{"compound": "amorphous InZnO_x (In/Zn = 2/1)", "system": "O atom (neighbours In at 2.11 Å (which has 5 O), In at 2.16 Å (5 O), In at 2.19 Å (6 O), In at 2.31 Å (6 O); 2.42 Å from the defect) at an O vacancy (charge 0; the missing O was bonded to 4 In; nearest metals In at 2.0 Å, In at 2.0 Å, In at 2.5 Å, In at 2.6 Å and In at 3.3 Å), convolved with a 1 eV broadening function, energies calibrated on the observed peak of ZnO", "method": "LAK with a full core hole on r²SCAN geometries", "remark": "not checked against measurements; a learned potential made the glass; it may ionize in a larger cell; includes a lasting rearrangement of the glass", "oxygen K-edge photoabsorption cross section at peak 1 of 3 [Mb]": 0.88, "O K-edge XANES peak height (absolute cross section, 2nd of 3 peaks) [Mb]": 0.65, "maximum cross-section of the 3rd of 3 peaks in the O K-edge absorption spectrum [Mb]": 0.79}
{"compound": "amorphous InZnO_x (In/Zn = 5/1)", "system": "O atom (neighbours In at 2.07 Å (which has 5 O), In at 2.07 Å (6 O), In at 2.26 Å (6 O), In at 2.48 Å (6 O); 2.74 Å from the defect) at an O vacancy (charge +2; the missing O was bonded to 1 In and 2 Zn; nearest metals In at 2.2 Å, Zn at 2.3 Å, Zn at 2.5 Å, In at 3.2 Å and In at 3.7 Å), convolved with a 1 eV broadening function, energies calibrated on the observed peak of ZnO", "method": "r²SCAN with half a core hole", "remark": "not checked against measurements; a learned potential made the glass", "oxygen K-edge photoabsorption cross section at peak 1 of 3 [Mb]": 1.09, "O K-edge XANES peak height (absolute cross section, 2nd of 3 peaks) [Mb]": 1.04, "maximum cross-section of the 3rd of 3 peaks in the O K-edge absorption spectrum [Mb]": 0.42}